First-principles data

Ti2NiSb (P21/m) was studied in r2SCAN meta-GGA, where its imaginary dielectric function ε_2 (interband only) at 3 eV equals 16 and its imaginary dielectric function ε_2 (interband only) at 5 eV equals 9.1.